Calculated properties

HfS2 (space group R-3m); vdW-DF3-opt1; minimum optical phonon frequency ω_min at the Γ point (imaginary modes negative): 150.6 cm-1
Ca2 O3 Sr1 (space group P-3m1), at 6 GPa; PBEsol; minimum optical phonon frequency ω_min at the Γ point (imaginary modes negative): 130.4 cm-1; mean phonon thermal conductivity κph at a temperature of 300 K: 13.15 W/(m K); lattice thermal conductivity perpendicular to the c axis at room temperature: 14.18 W/(m K); κL along the c axis at room temperature: 11.08 W/(m K); directionally averaged lattice thermal conductivity at room temperature without isotope scattering: 13.35 W/(m K)
Cd3 Mg2 S1 Te4 (space group R3m); PET-OMAD-S (machine-learned potential); minimum optical phonon frequency ω_min at the Γ point (imaginary modes negative): 20.24 cm-1
MgZr3Zn2NiAl2 (space group Amm2); PET-OMat-S (machine-learned potential); minimum optical phonon frequency ω_min at the Γ point (imaginary modes negative): 108.1 cm-1